DFT results

| crystal | system | method | remark | result |
|---|---|---|---|---|
| β-Si3N4(0001) with 6.0 OH and 6.0 NH per nm² | surface N atom (bonded to H and 2 Si; accepting an H bond from O, donating an H bond to O; 1.4 Å below the surface's top heavy atom; one of 9 alike) | r2SCAN on r2SCAN+rVV10 geometries | the surface is metastable, as it has a lower form | Bader charge of N (ground state) -1.98 e; Bader charge of N (with the core hole, counting its charge) -1.58 e |
| amorphous SiO2 with 4.1 Si-CH3 per nm² | N atom (in a molecule with no bond to the surface; bonded to 2 N) of intact adsorbed benzotriazole, coverage 0.69 per nm² | r2SCAN on r2SCAN+rVV10 geometries | one small patch, and a learned potential made the glass | Bader charge of N (ground state) -0.05 e; Bader charge of N (with the core hole, counting its charge) -0.34 e; adsorbate's gain of Bader electrons with the core hole (which overstates the charge transfer) 0.08 |
| wurtzite aluminum nitride | H–N defect pair (H$_\text{i}$–N$_\text{i}$), charge -2, atom: N with 1 N at 1.55 Å and 3 Al at 1.79 to 1.89 Å, part of the defect | r2SCAN meta-GGA | - | Bader charge of N (ground state) -1.61 e; change in the Bader charge of N (from the perfect crystal) 0.79 e |